| crystal | system | functional | remark | result |
|---|---|---|---|---|
| hydroxylated α-cristobalite SiO2(101) (single silanols, 4.9 OH/nm²) | surface O atom (bonded to H and Si, and to Ga of the adsorbate; donating an H bond to O; 0.1 Å below the adsorbate-free surface's top heavy atom) beside the adsorbed product of the step O-GaCl2* + Sb(SiMe3)3 → O-GaCl(Sb(SiMe3)2)* + SiMe3Cl (earlier: GaCl3 monomer binds at O-H and loses Cl as HCl), at a coverage of 0.61/nm² | PBEsol ΔSCF on r²SCAN+rVV10 geometries | its lab check passed, but had no case like this; the product may have lower forms; less sure, as electrons probably drifted into a level that the hole pulls down | EB(O 1s) (adsorbate-free surface E_vac = 0, calibrated to one experimental line) 539.09 eV; oxygen 1s core-electron binding energy shift (ΔCEBE) from the same level in the substrate 1.15 eV |
| rock-salt SrO with 1 Be for Sr in 16 formula units | stress-free, space group R3m, pseudocubic axes a ≤ b ≤ c | r²SCAN+rVV10 | not checked against measurements; includes local shifts around the defects | average Sr polar off-centering along a 0.040 Å; average polar displacement of Sr along b 0.040 Å; average Sr polar off-centering along c 0.040 Å; polarization P from ionic displacements and formal charges 13.3 μC cm⁻² |
| bare cubic TaN(100), distorted | surface Ta atom (bonded to 5 N, and to Cl of the adsorbate; 0.6 Å below the adsorbate-free surface's top heavy atom; one of 3 alike) beside intact adsorbed SiCl4, coverage 0.65 per nm² | PBEsol ΔSCF on r²SCAN+rVV10 geometries | its lab check passed, but had no case like this; the thin slab distorts; the surface is metastable, as it has a lower form; partly dissociated, with a bond stretched by over 18%; the slab is probably too thin, so it may be 0.4 eV off; its calibration, in a metal, may not carry over; at best metastable, as a reacted form is lower | binding energy of the Ta 4f7/2 photoemission line (zero at the Fermi level, calibrated using one measured line) 23.73 eV |
| aqueous cleavage of the Al-N bond of Al(OH)2(H2O)-NHAl(OH)2(H2O) (a cluster model of AlN) by NH2OH (by its O) | explicit solvation by 3 further H2O, 1 mol dm⁻³ etchant, mechanism in which the metal first coordinates the new ligand | LC-ωPBE-D3(BJ)/SMD//B3LYP-D4 | this method missed its lab check; the metal has fewer neighbors than in many solids, so may react far more easily than its film; the metal may hold too few waters; ωB97M-V's barriers on metals are below measured ones; forms with a further bridge, which can be much lower, were left out | base-10 logarithm of the per-bond Eyring rate in s⁻¹ at 25 °C and an etchant concentration of 1 mol L⁻¹ 1.0 |
| C-type Y2O3 | Al incorporated on the Y sublattice (AlY), at the Y site with 6 O neighbors (average distance 2.28 Å), spin moment 1 μB in the +1 charge state and 0 μB in the 0 charge state | DFT (r2SCAN) | such values missed their lab check | effective harmonic phonon energy of the q = +1 potential energy curve in the +1/0 configuration coordinate diagram 29 meV; E_rel (q = 0, from the q = +1 geometry) 0.99 eV; mean number of phonons emitted (Huang–Rhys factor) on relaxing in charge state 0 from the charge +1 geometry 22; effective harmonic phonon energy of the q = 0 potential energy curve in the +1/0 configuration coordinate diagram 38 meV; emission FWHM at 0 K for electron capture in charge state +1 0.54 eV |
| OOH(a) → OH(a) + O(a) on the Pt(111) facet | - | harmonic transition-state theory on RPBE//rev-vdW-DF2 | no saddle was found on the path | lg(k_fwd/s⁻¹) at 200 °C 12.9; lg(k_fwd/s⁻¹) at 300 °C 13.0; lg(k_fwd/s⁻¹) at 400 °C 13.1; base-10 logarithm of the per-site reverse rate constant in s⁻¹ at 300 °C and unit coverages -0.2 |
| clean Al(111) | band of the symmetric C-H stretch of CH3 bonded to Al (one mode per cell) at the reacting site after the step SiMe3* → SiMe2* + Me* (earlier: SiMe3(NMe2) dissociates at its bond to NMe2), supercell cross-section 1.1 nm² | rev-vdW-DF2 | the product may have lower forms | average length of the stretching bonds 1.105 Å |
| sinoite (Si2N2O) | C incorporated on the N sublattice next to a N-on-O antisite (CN–NO), charge state +2 | DFT (r2SCAN) | such values missed their lab check | N 1s EB(defective) − EB(pristine) in the initial-state picture for an atom 0.7 Å from the defect centre 4.00 eV; N 1s EB(defective) − EB(pristine) in the initial-state picture for an atom 2.7 Å from the defect centre 1.31 eV; N 1s EB(defective) − EB(pristine) in the initial-state picture for an atom 2.8 Å from the defect centre 1.11 eV; O 1s EB(defective) − EB(pristine) in the initial-state picture for an atom 2.8 Å from the defect centre 1.17 eV; N 1s EB(defective) − EB(pristine) in the initial-state picture for an atom 3.0 Å from the defect centre 1.75 eV; N 1s EB(defective) − EB(pristine) in the initial-state picture for an atom 3.3 Å from the defect centre 1.42 eV |
| ferroelectric LiNbO3 | Ar at an interstitial site (Ar_i) | DD-RSH-CAM | the guest may have taken a host atom's site; this charge state isn't settled | nearest-neighbor Ar-O distance (charge state -1) 2.41 Å |
| monoclinic HfO2 | N incorporated on the O sublattice next to Li at an interstitial site (N_O–Li_i), charge +1, spin 1/2, on the O site with 3 Hf at a mean 2.08 Å, about C1 symmetry, nucleus: Hf with 6 O at 2.03 to 2.25 Å and 1 N at 2.22 Å, 2.22 Å from the atom with the most spin | DD-PBE0 on HSE06 geometries | this charge is never the stable one | spin density integrated over the atom's Voronoi cell -0.003 electrons |
| initially unpassivated rhodium (111) surface with oxygen adsorbed to an areal density of 1.3 atoms/nm² | 0.75 nm^2 surface supercell | r²SCAN+rVV10 | from a provisional projection; its electronic state is in doubt; r2SCAN+rVV10's magnetism here may be an artefact | average per-bond ICOHP of a 3-fold rhodium-coordinated oxygen adatom at an fcc site (O–Rh bonds) -3.36 eV; average ICOBI-derived bond order between an added O atom in an fcc hollow and its 3 bonded Rh neighbors 0.47 |
| clean AlN(10-10) | C atom (bonded to 3 F and C; one of 2 alike) of intact adsorbed hexafluoroacetylacetone (enol), at a coverage of 1.08/nm² | r²SCAN+rVV10 | at best metastable, as a reacted form is lower | shortest C-F bond distance 1.31 Å; longest C–F bond length 1.50 Å; C-C bond distance 1.49 Å; height along the surface normal, measured from the adsorbate-free slab's topmost heavy atom 2.9 Å |